Calculations on the titanium vanadium carbide Ti5VC3 [C2/m] with r²SCAN yield a heat of formation of -0.70 eV per atom.
With r2SCAN+U, we obtain for the (1-10) surface of Li4Cr2Ti3V3O16 [P1] (on: cation) an energy of adsorption of NH3 at a metal or metalloid ion site of -1.13 eV.